We ran r²SCAN on bromine-doped ZnSe (F-43m) with a dopant concentration of 3.4×10²⁰ atoms/cm³ (1.56% of the selenium replaced) (periodic array of neutral dopants, at the undoped r2SCAN lattice) (remark: not checked against measurements) and found that its average linear lattice strain if the cell were allowed to relax is 0.224 %, its dopant-induced linear strain normalized to dopant density is 6.53 Å³ and its calculated ΔEg from dopant-induced strain only is -0.029 eV.

When α-Ga2O3:Hf (R-3c) with Hf_Ga on 6.25% of Ga sites, 2.6×10²¹ cm⁻³ (periodic array of neutral dopants, at the undoped r2SCAN lattice) is calculated with r²SCAN (remark: not checked against measurements), the average linear lattice strain if the cell were allowed to relax is 1.148 %, the relative change in lattice parameter c on relaxing the cell is 1.102 %, the eigenstrain perpendicular to the c axis is 1.171 %, the dopant-induced linear strain normalized to dopant density is 4.43 Å³ and the calculated ΔEg from dopant-induced strain only is -0.386 eV.

We ran r²SCAN on BP (F-43m) with Sn on 6.25% of the B sites (2.7×10²¹ cm⁻³) (periodic array of neutral dopants, at the undoped r2SCAN lattice) (remark: not checked against measurements) and found that its average linear lattice strain if the cell were allowed to relax is 1.960 %, its dopant-induced linear strain normalized to dopant density is 7.32 Å³ and its calculated ΔEg from dopant-induced strain only is 0.081 eV.

We ran r²SCAN on AlAs (F-43m) with S on 1.56% of the As sites (3.4×10²⁰ cm⁻³) (periodic array of neutral dopants, at the undoped r2SCAN lattice) (remark: not checked against measurements) and found that its average linear lattice strain if the cell were allowed to relax is -0.094 %, its dopant-induced linear strain normalized to dopant density is -2.75 Å³ and its calculated ΔEg from dopant-induced strain only is -0.004 eV.